First-principles data

When the gas-phase oxidative addition Rh(Me-amd)(CO) + HF → RhH(Me-amd)F(CO) (Me-amd: N,N'-dimethylacetamidinate) is calculated with transition-state theory with Eckart tunneling on ωB97M-V//ωB97X-D3(BJ) (remark: this method missed its lab check on rates; may be far slower at low pressure), the log10 of the ratio of reaction rate to collision rate at 100 °C in the high-pressure limit is -5.9, the log10 of the ratio of reaction rate to collision rate at 200 °C in the high-pressure limit is -5.5, the log10 of the ratio of reaction rate to collision rate at 300 °C in the high-pressure limit is -5.3 and the log10 of the ratio of reaction rate to collision rate at 400 °C in the high-pressure limit is -5.1.

When gas-phase ligand exchange between InH2(CH3) and SiH4 to form InH3 and SiH3CH3 is calculated with transition-state theory with Eckart tunneling on ωB97M-V//ωB97X-D3(BJ) (remark: not checked against measurements), the log10 of the ratio of reaction rate to collision rate at 100 °C in the high-pressure limit is -22.4, the log10 of the ratio of reaction rate to collision rate at 200 °C in the high-pressure limit is -18.5, the log10 of the ratio of reaction rate to collision rate at 300 °C in the high-pressure limit is -16.0 and the log10 of the ratio of reaction rate to collision rate at 400 °C in the high-pressure limit is -14.2.

We ran transition-state theory with Eckart tunneling on ωB97M-V//ωB97X-D3(BJ) on the gas-phase abstraction pathway from B(CH3)3 + CH3 to B(CH2)(CH3)2 + CH4 and found that its log10 of the ratio of reaction rate to collision rate at 100 °C in the high-pressure limit is -8.7, its log10 of the ratio of reaction rate to collision rate at 200 °C in the high-pressure limit is -7.7, its log10 of the ratio of reaction rate to collision rate at 300 °C in the high-pressure limit is -7.0 and its log10 of the ratio of reaction rate to collision rate at 400 °C in the high-pressure limit is -6.5.

We ran transition-state theory with Eckart tunneling on ωB97M-V//ωB97X-D3(BJ) on the protonolysis reaction GaH(CH3)2(g) + H2(g) → GaH2(CH3)(g) + CH4(g) (remark: this method missed its lab check on rates) and found that its log10 of the ratio of reaction rate to collision rate at 100 °C in the high-pressure limit is -21.6, its log10 of the ratio of reaction rate to collision rate at 200 °C in the high-pressure limit is -17.9, its log10 of the ratio of reaction rate to collision rate at 300 °C in the high-pressure limit is -15.4 and its log10 of the ratio of reaction rate to collision rate at 400 °C in the high-pressure limit is -13.6.

We ran transition-state theory with Eckart tunneling on ωB97M-V//ωB97X-D3(BJ) on the gas-phase silylation MoO2Br2 + Si2Cl6 → MoO2(SiCl3)Br + SiBrCl3 (remark: not checked against measurements) and found that its log10 of the ratio of reaction rate to collision rate at 100 °C in the high-pressure limit is -39.1, its log10 of the ratio of reaction rate to collision rate at 200 °C in the high-pressure limit is -32.2, its log10 of the ratio of reaction rate to collision rate at 300 °C in the high-pressure limit is -27.7 and its log10 of the ratio of reaction rate to collision rate at 400 °C in the high-pressure limit is -24.5.

We ran transition-state theory with Eckart tunneling on ωB97M-V//ωB97X-D3(BJ) on the gas-phase reaction Si(OCH3)3(CH2CH2CH3) + Si(OH)(OSiH3)3 → Si(OH)(OCH3)2(CH2CH2CH3) + Si(OCH3)(OSiH3)3 (second reactant: a molecular model of a lone silanol; surface modeled: silica) (remark: not checked against measurements; one step's saddle wasn't found in DFT) and found that its log10 of the ratio of reaction rate to collision rate at 100 °C in the high-pressure limit is -18.2, its log10 of the ratio of reaction rate to collision rate at 200 °C in the high-pressure limit is -16.4, its log10 of the ratio of reaction rate to collision rate at 300 °C in the high-pressure limit is -15.2 and its log10 of the ratio of reaction rate to collision rate at 400 °C in the high-pressure limit is -14.3.

When the gas-phase abstraction Ru(PhEt)(chd) + F → Ru(cyclo[C(CHCH3)CHCHCHCHCH])(chd) + HF (PhEt: ethylbenzene, chd: 1,3-cyclohexadiene) is calculated with transition-state theory with Eckart tunneling on ωB97M-V//ωB97X-D3(BJ) (remark: not checked against measurements; in ωB97M-V at 300 °C it's limited by collisions, so only an upper bound; overstated, as the saddle lies below the reactants), the log10 of the ratio of reaction rate to collision rate at 100 °C in the high-pressure limit is 0.0, the log10 of the ratio of reaction rate to collision rate at 200 °C in the high-pressure limit is 0.0, the log10 of the ratio of reaction rate to collision rate at 300 °C in the high-pressure limit is 0.0 and the log10 of the ratio of reaction rate to collision rate at 400 °C in the high-pressure limit is 0.0.

We ran transition-state theory with Eckart tunneling on ωB97M-V//ωB97X-D3(BJ) (ωB97X-V for some structures) on the gas-phase protolysis WH2(O)F2 + H2 → WH3(O)F + HF (remark: this method missed its lab check on rates) and found that its log10 of the ratio of reaction rate to collision rate at 100 °C in the high-pressure limit is -19.2, its log10 of the ratio of reaction rate to collision rate at 200 °C in the high-pressure limit is -15.9, its log10 of the ratio of reaction rate to collision rate at 300 °C in the high-pressure limit is -13.7 and its log10 of the ratio of reaction rate to collision rate at 400 °C in the high-pressure limit is -12.2.

We ran transition-state theory with Eckart tunneling on ωB97M-V//ωB97X-D3(BJ) on the gas-phase silylation Ru(acac)2(CO)2 + SiH2Cl2 → Ru(SiHCl2)(acac)(CO)2 + Hacac (Hacac: acetylacetone (enol), acac: acetylacetonate) (remark: not checked against measurements; part of the path wasn't followed, so the barrier may be higher) and found that its log10 of the ratio of reaction rate to collision rate at 100 °C in the high-pressure limit is -17.8, its log10 of the ratio of reaction rate to collision rate at 200 °C in the high-pressure limit is -15.3, its log10 of the ratio of reaction rate to collision rate at 300 °C in the high-pressure limit is -13.7 and its log10 of the ratio of reaction rate to collision rate at 400 °C in the high-pressure limit is -12.5.

When the protonolysis reaction TaF5(g) + PH3(g) → Ta(PH2)F4(g) + HF(g) is calculated with transition-state theory with Eckart tunneling on ωB97M-V//ωB97X-D3(BJ) (remark: this method missed its lab check on rates), the log10 of the ratio of reaction rate to collision rate at 100 °C in the high-pressure limit is -21.1, the log10 of the ratio of reaction rate to collision rate at 200 °C in the high-pressure limit is -17.5, the log10 of the ratio of reaction rate to collision rate at 300 °C in the high-pressure limit is -15.1 and the log10 of the ratio of reaction rate to collision rate at 400 °C in the high-pressure limit is -13.4.

When the gas-phase oxidative addition CuCp + SiH2Cl2 → CuH(SiHCl2)Cp is calculated with transition-state theory with Eckart tunneling on ωB97M-V//ωB97X-D3(BJ) (remark: this method missed its lab check on rates; part of the path wasn't followed, so the barrier may be higher; needs a change of spin, so may be far slower; may be far slower at low pressure; a path in another spin may be far faster), the triplet-channel log_10(reaction probability per collision) at 100 °C and p → ∞ is -28.7, the triplet-channel log_10(reaction probability per collision) at 200 °C and p → ∞ is -23.4, the triplet-channel log_10(reaction probability per collision) at 300 °C and p → ∞ is -20.0 and the triplet-channel log_10(reaction probability per collision) at 400 °C and p → ∞ is -17.5.

When the protonolysis reaction InH2(CH3)(g) + H2(g) → InH3(g) + CH4(g) is calculated with transition-state theory with Eckart tunneling on ωB97M-V//ωB97X-D3(BJ) (remark: this method missed its lab check on rates), the log10 of the ratio of reaction rate to collision rate at 100 °C in the high-pressure limit is -23.1, the log10 of the ratio of reaction rate to collision rate at 200 °C in the high-pressure limit is -19.2, the log10 of the ratio of reaction rate to collision rate at 300 °C in the high-pressure limit is -16.6 and the log10 of the ratio of reaction rate to collision rate at 400 °C in the high-pressure limit is -14.7.

We ran transition-state theory with Eckart tunneling on ωB97M-V//ωB97X-D3(BJ) on gas-phase ligand exchange between MoO2Br2 and GeH4 to form MoH(O)2Br and GeH3Br (remark: not checked against measurements) and found that its log10 of the ratio of reaction rate to collision rate at 100 °C in the high-pressure limit is -21.0, its log10 of the ratio of reaction rate to collision rate at 200 °C in the high-pressure limit is -17.4, its log10 of the ratio of reaction rate to collision rate at 300 °C in the high-pressure limit is -15.0 and its log10 of the ratio of reaction rate to collision rate at 400 °C in the high-pressure limit is -13.4.

We ran transition-state theory with Eckart tunneling on ωB97M-V//ωB97X-D3(BJ) on the protonolysis reaction Pt(CH3)2(CO)2(g) + HBr(g) → Pt(CH3)Br(CO)2(g) + CH4(g) (remark: this method missed its lab check on rates) and found that its log10 of the ratio of reaction rate to collision rate at 100 °C in the high-pressure limit is -13.8, its log10 of the ratio of reaction rate to collision rate at 200 °C in the high-pressure limit is -11.8, its log10 of the ratio of reaction rate to collision rate at 300 °C in the high-pressure limit is -10.5 and its log10 of the ratio of reaction rate to collision rate at 400 °C in the high-pressure limit is -9.5.

When the protonolysis reaction Si(NH2)(OCH3)3(g) + NH3(g) → Si(NH2)2(OCH3)2(g) + CH3OH(g) is calculated with transition-state theory with Eckart tunneling on ωB97M-V//ωB97X-D3(BJ) (remark: this method missed its lab check on rates), the log10 of the ratio of reaction rate to collision rate at 100 °C in the high-pressure limit is -20.6, the log10 of the ratio of reaction rate to collision rate at 200 °C in the high-pressure limit is -17.5, the log10 of the ratio of reaction rate to collision rate at 300 °C in the high-pressure limit is -15.4 and the log10 of the ratio of reaction rate to collision rate at 400 °C in the high-pressure limit is -13.9.

When the protonolysis reaction TaBr4I(g) + HI(g) → TaBr3I2(g) + HBr(g) is calculated with transition-state theory with Eckart tunneling on ωB97M-V//ωB97X-D3(BJ) (remark: this method missed its lab check on rates), the log10 of the ratio of reaction rate to collision rate at 100 °C in the high-pressure limit is -8.7, the log10 of the ratio of reaction rate to collision rate at 200 °C in the high-pressure limit is -7.8, the log10 of the ratio of reaction rate to collision rate at 300 °C in the high-pressure limit is -7.2 and the log10 of the ratio of reaction rate to collision rate at 400 °C in the high-pressure limit is -6.8.